PBEsol gives ScIn2AlN4 in Cm a lowest zone-center optical phonon frequency (negative if imaginary) of 92.74 cm-1.
PET-OMAD-S (machine-learned potential) gives Ti4NbN5 in Immm a lowest zone-center optical phonon frequency (negative if imaginary) of 127.7 cm-1.